Calculated properties

| Compound | Space group | Case | Method | Result |
|---|---|---|---|---|
| YNbRh₂Sb₂ | Pmn2₁ | CB electrons | HSE06 + SOC | S at carrier concentration 1e+18 cm⁻³ and T = 600 K -616 uV/K; S at carrier concentration 1e+19 cm⁻³ and T = 600 K -420 uV/K; S at carrier concentration 1e+20 cm⁻³ and T = 600 K -237 uV/K; S at carrier concentration 1e+21 cm⁻³ and T = 600 K -107 uV/K |
| HoWB₄ | Pbam | - | DFT-r2SCAN | mean Ho on-site force constant 202 N/m; mean W on-site force constant 434 N/m; mean B on-site force constant 258 N/m |